* orthorhombic AgF7Lu2 in Cmc2_1, No. 36: r2SCAN meta-GGA crystal density 6.77 g/cc, formation energy ΔEcp relative to the most competing phases 50 meV per atom, cohesive energy (E_coh) 5.47 eV atom⁻¹